Computed values

1. aqueous oxidation of the Si-Si bond of Si(SiH3)3-SiH3 (a silicon cluster model) by H2O2 with F⁻, 3 further explicit waters, etchant at 1 mol/L, its parts already together, an alternative to the lowest path found, multistep oxidation: ωB97M-V/C-PCM//B3LYP-D4 (remark: this method missed its lab check) Gibbs free energy barrier at 25 °C (largest rise from the reactants or any preceding minimum) 97.2 kJ/mol